DFT results

Crystal  Symmetry  System  Method  Bader charge of the H atom in charge state +2 [e]  Bader charge of the H atom in charge state 0 [e]  Bader charge of the H atom in charge state -1 [e]  Bader charge of the H atom in charge state -2 [e]
ordered Ga₀.₇₅Al₀.₂₅P  P4̄3m  H atom occupying a P lattice site (H_P), alloy with ordered site occupancies  r2SCAN meta-GGA  -0.74  -0.64  -0.57  -0.52